Calculated properties

At the r²SCAN+rVV10 level, triclinic C8H16Au2N8Pt (space group P-1, no. 2) shows a 2p orbital population per N atom (occupied states) of 3.8, an occupied N 2p band center relative to the valence band maximum of -5.86 eV, a 1s orbital population per H atom (occupied states) of 0.6 and an occupied H 1s band center relative to the valence band maximum of -7.38 eV.
At the HSE06 hybrid DFT level, C12H8O14Sr2 (space group P-1) shows a calculated lowest direct bandgap of 3.92 eV and a calculated band gap with SOC of 3.89 eV.
According to r2SCAN meta-GGA, Sr3Pd7In2 (space group R-3m) has a 4d orbital population per Pd atom (occupied states) of 9.5, an occupied Pd 4d band center relative to the Fermi level of -2.76 eV, a 5s orbital population per In atom (occupied states) of 1.2, an occupied In 5s band center relative to the Fermi level of -6.02 eV, a 5p orbital population per In atom (occupied states) of 2.2 and an occupied In 5p band center relative to the Fermi level of -3.21 eV.
At the r2SCAN meta-GGA level, rhombohedral Rb3Na3ZnF8 (space group R-3m, no. 166) shows a main component V_zz of the EFG tensor at Rb of -11.9 ×10²¹ V/m², an asymmetry parameter η of the Rb EFG tensor of 0.01, an abs(C_Q) for Rb of 38.5 MHz, a highest NQR transition frequency for Rb of 19.2 MHz, a main component V_zz of the EFG tensor at Na of 1.08 ×10²¹ V/m² and an asymmetry parameter η of the Na EFG tensor of 0.05.